We ran r²SCAN on r²SCAN+rVV10 geometries on a Pca2_1 Hf$_{0.5}$Zr$_{0.5}$O$_2$ (100) slab in vacuum (6 cation layers) (polar axis c, Hf and Zr in alternate planes, 1×2 cell, bare, doped with 1 Mg for Hf and 1 O vacancy per 51 Å² cell, dopants in the second cation layer at the face with the lower vacuum level before doping) (remark: not checked against measurements) and found that its solution energy of magnesium for host + rock-salt MgO → Mg-doped host + monoclinic HfO$_2$ is 0.888 eV per Mg and its doping-induced shift in the vacuum-level offset (high-E$_{vac}$ side minus low-E$_{vac}$ side, as assigned before doping) is -0.26 eV.
When a free-standing (-111) film of 6 cation layers cut from monoclinic (P21/c) ZrO2 (bare, doped with 1 Mg for Zr and 1 O vacancy per 44 Å² cell, dopants in the second cation layer) is calculated with r²SCAN+rVV10 (remark: not checked against measurements; includes a move of the O vacancy to the surface), the solution energy of magnesium for host + rock-salt MgO → Mg-doped host + monoclinic ZrO$_2$ is 1.359 eV per Mg and the dopant-induced shift in the vacuum-level step ΔE$_{vac}$ (dopant side minus far side) is -0.65 eV.
When an isolated slab of 7 cation layers cleaved from bulk α-Al$_2$O$_3$ (corundum, R$\bar{3}$c) along the (0001) plane (indexed on a 4.8 × 4.8 × 13.0 Å cell, 2×2 cell, bare, doped with 2 Mg for Al and 1 O vacancy per 78 Å² cell, dopants in the second cation layer) is calculated with r²SCAN on r²SCAN+rVV10 geometries (remark: not checked against measurements), the solution energy (taking up rock-salt MgO and giving off corundum) is 1.487 eV per Mg and the dopant-induced shift in the vacuum-level step ΔE$_{vac}$ (dopant side minus far side) is -0.10 eV.